Calculated properties

When interstitial W in amorphous GeS₂ (charge +1, Fermi level at mid-gap, mean over cells' lowest sites) is calculated with r2SCAN+rVV10 on r2SCAN geometries (remark: not checked against measurements; a learned potential made the glass; charge or spin leaves the guest in some cells; the guest binds to a flaw of the glass in some cells; an electronic state is unsure), the solution energy (against bulk W) is -0.33 eV and the solution energy (against a free W atom) is -8.69 eV.